clean (-111)-oriented monoclinic HfO2 surface, surface Hf atom (bonded to 6 O and H; 1.4 Å below the adsorbate-free surface's top heavy atom) beside intact adsorbed SiHMe3, adsorbate coverage of 0.76 per nm²
functional: PBEsol ΔSCF on r2SCAN+rVV10 geometries
remark: its lab check passed, but had no case like this; less sure for a transition metal in a compound
ΔEB(Hf 4f7/2) relative to the substrate line: 0.03 eV